First-principles data

Na10Pt3Au7 (R-3m); DFT-r2SCAN; density 8.99 g/cm³; energy above competing phases 42 meV/atom; cohesive energy 2.90 eV/atom; states at Fermi level 0.31 per eV per atom
TiHf₂N₄ (#227); DFT-r2SCAN; density 8.76 g/cm³; energy above competing phases 103 meV/atom; cohesive energy 6.93 eV/atom